First-principles data

PBE gives EuCO3 (R3m) (on the lattice of BaCO3) a nearest-neighbor distance averaged over all atoms of 1.558 Å and a mean distance d_avg of the 9 nearest atoms from the Eu site of 2.867 Å. PBEsol gives MgCd2ZnO4 (P3m1) (+2.4% biaxial strain in the (10-10) plane, other dimensions held) a nearest-neighbor distance averaged over all atoms of 2.070 Å, a minimum first-shell coordination distance d_min of Mg of 2.003 Å and a distance from magnesium to the furthest atom in its first coordination sphere of 2.070 Å. PBE predicts that YPS4 (I-4) (on the lattice of InPS4) has a nearest-neighbor distance averaged over all atoms of 2.161 Å and a mean distance d_avg of the 4 nearest atoms from the Y site of 2.666 Å. PBE predicts that PtPdGeSi (P21/m) (+1% biaxial strain in the (001) plane, other dimensions held) has a nearest-neighbor distance averaged over all atoms of 2.477 Å, a minimum first-shell coordination distance d_min of Ge of 2.558 Å and a distance from germanium to the furthest atom in its first coordination sphere of 3.013 Å. PBEsol predicts that a 2D form of WS2 (-1% biaxial strain in its plane) has a nearest-neighbor distance averaged over all atoms of 2.393 Å, a vertical height h between the lowest and highest atoms of 3.159 Å, a minimum first-shell coordination distance d_min of W of 2.393 Å and a distance from tungsten to the furthest atom in its first coordination sphere of 2.393 Å. PBE gives GaAlNP (P3m1) (on the lattice of GaAlNAs) a nearest-neighbor distance averaged over all atoms of 2.124 Å and a mean distance d_avg of the 4 nearest atoms from the P site of 2.349 Å. PBE gives a sheet of Si2AsP (+4% biaxial strain in its plane) a nearest-neighbor distance averaged over all atoms of 2.346 Å, a vertical height h between the lowest and highest atoms of 4.608 Å, a minimum first-shell coordination distance d_min of P of 2.296 Å and a distance from phosphorus to the furthest atom in its first coordination sphere of 2.355 Å. PBEsol gives TiSi3O8 (Cmmm) (on the lattice of GeSi3O8) a nearest-neighbor distance averaged over all atoms of 1.782 Å and a mean distance d_avg of the 6 nearest atoms from the Ti site of 1.903 Å. PBEsol gives NiTeSe (P3m1) (+2% uniaxial strain along [0001], other dimensions held) a nearest-neighbor distance averaged over all atoms of 2.460 Å, a minimum first-shell coordination distance d_min of Se of 2.423 Å and a distance from selenium to the furthest atom in its first coordination sphere of 2.423 Å. PBEsol gives a sheet of GeSb2S4 a nearest-neighbor distance averaged over all atoms of 2.631 Å, a vertical height h between the lowest and highest atoms of 9.810 Å, a cell length a of 3.806 Å and a S-site bond distance averaged over the first neighbor shell of 2.749 Å. PBEsol predicts that Ba2Zn3As2O2 (I4/mmm) (on the lattice of Sr2Zn3As2O2) has a nearest-neighbor distance averaged over all atoms of 2.380 Å and a mean distance d_avg of the 4 nearest atoms from the Ba site of 2.649 Å. PBE predicts that Ga4Al2P3Sb3 (P-4m2) (+2.4% uniaxial strain along [110], other dimensions held) has a nearest-neighbor distance averaged over all atoms of 2.515 Å, a minimum first-shell coordination distance d_min of Al of 2.460 Å and a distance from aluminum to the furthest atom in its first coordination sphere of 2.656 Å. r²SCAN gives In2O3 (C2/m) (+2% biaxial strain in the (100) plane, other dimensions held) a nearest-neighbor distance averaged over all atoms of 2.111 Å, a minimum first-shell coordination distance d_min of In of 2.074 Å and a distance from indium to the furthest atom in its first coordination sphere of 2.363 Å. LDA gives Ti5RuAlC3 (R3m) (+3% uniaxial strain along [0001], other dimensions held) a nearest-neighbor distance averaged over all atoms of 2.226 Å, a minimum first-shell coordination distance d_min of Al of 2.921 Å and a distance from aluminum to the furthest atom in its first coordination sphere of 2.995 Å. PBE predicts that HfTiO4 (R-3m) (on the lattice of HfZrO4) has a nearest-neighbor distance averaged over all atoms of 2.179 Å and a mean distance d_avg of the 8 nearest atoms from the Ti site of 2.182 Å. PBE+D3(BJ) predicts that Sn3S5Se (P3m1) (+3% uniaxial strain along [0001], other dimensions held) has a nearest-neighbor distance averaged over all atoms of 2.602 Å, a minimum first-shell coordination distance d_min of Se of 2.686 Å and a distance from selenium to the furthest atom in its first coordination sphere of 2.686 Å.